We ran PBEsol + SOC on BaSn<sub>3</sub> [No. 194] and found that its superconducting gap Δ is 0.18 meV, its relative spread of the superconducting gap is 38 %, its λ<sub>L</sub> is 52 nm, its coherence length is 590 nm, its renormalized Sommerfeld coefficient γ<sub>0</sub>(1 + λ<sub>ep</sub>) is 5.9 mJ/(K² mol of formula units) and its electronic density of states N(E<sub>F</sub>) for both spin directions is 0.39 per eV per atom. We ran PBEsol + SOC on titanium ditelluride (TiTe<sub>2</sub>) [No. 166] and found that its superconducting gap Δ is 0.073 meV, its λ<sub>L</sub> is 70 nm, its coherence length is 960 nm, its renormalized Sommerfeld coefficient γ<sub>0</sub>(1 + λ<sub>ep</sub>) is 5.2 mJ/(K² mol of formula units), its electronic density of states N(E<sub>F</sub>) for both spin directions is 0.51 per eV per atom and its ħΩ_p is 3.4 eV.